Calculated properties

Task: estimate the r2SCAN result for Zn<sub>2</sub>Ba<sub>3</sub>O<sub>5</sub> (space group P4/mmm).
Answer: density 6.05 g/cm³, energy above competing phases 304 meV/atom and cohesive energy 4.40 eV/atom

Task: estimate the HSE06 result for VGaFe<sub>2</sub>O<sub>6</sub> (space group R3).
Answer: calculated band gap 1.95 eV

Task: estimate the PBEsol+DMFT at 600 K with a fixed double counting result for GaMn<sub>4</sub>V<sub>3</sub> (space group P4/mmm) (double counting: fixed, kelvin: 600).
Answer: magnetic ions' share of the states at the poorer edge of the gap by DMFT, taken as 0 if there is no gap or a wide band sets it 0.00 %

Task: estimate the HSE06, with r2SCAN's spin-orbit correction result for In<sub>12</sub>P<sub>10</sub>S<sub>3</sub> (space group R3) (light: lamp, lifetime: 1, gap: HSE06, bands: semilocal).
Answer: calculated band gap in the cell 1.54 eV

Task: estimate the r2SCAN result for Zn<sub>3</sub>SrO<sub>4</sub> (space group P3<sub>1</sub>21).
Answer: density 5.50 g/cm³ and cohesive energy 4.15 eV/atom

Task: estimate the r2SCAN result for Mn<sub>3</sub>CuLa<sub>4</sub>P<sub>3</sub>O<sub>4</sub>Te (space group P4/nmm).
Answer: largest atomic moment 3.75 μB, magnetisation 0.00 T and lead of parallel spins over the best other order -527 meV per magnetic atom

Q: What does r2SCAN+rVV10 give for ZrAlScSe<sub>5</sub> (space group P-1)?
A: The volume is 25.5 Å³ per atom.

Q: What does r2SCAN+rVV10 give for Ca<sub>2</sub>SBr<sub>2</sub> (space group P-3m1)?
A: The bulk modulus is 25 GPa.

Task: estimate the r2SCAN result for CrV<sub>2</sub>C<sub>2</sub> (space group I4/mmm).
Answer: magnetic moment 0.00 μB per atom

Q: What does r2SCAN give for Sr4S3 (space group P4/mmm) (remark: the magnetic order is undecided)?
A: The magnetic moment is 0.03 μB per atom.

Task: estimate the r2SCAN+rVV10 result for a (11-1)-oriented surface of Sn<sub>3</sub>GaSb (space group C2/m).
Answer: surface energy 0.71 J/m²

Q: What does r2SCAN give for Al<sub>2</sub>Mn<sub>5</sub>Si<sub>3</sub> (space group C2/m)?
A: The volume is 12.6 Å³ per atom.

Task: estimate the LDA+U result for Fe2AlMoO6 (space group R3).
Answer: twist of the spin spiral, by the generalised Bloch theorem 172 ° per nm

Task: estimate the r2SCAN result for Fe3IrO6 (space group R-3).
Answer: density 7.16 g/cm³, energy above competing phases 105 meV/atom and cohesive energy 5.19 eV/atom

Q: What does r2SCAN+rVV10 give for HfTa2O7 (space group P63/m)?
A: The calculated least direct gap is 4.28 eV.

Task: estimate the r2SCAN result for RuScAg<sub>2</sub>O<sub>5</sub> (space group P2/c).
Answer: density 5.70 g/cm³, energy above competing phases 43 meV/atom and cohesive energy 4.88 eV/atom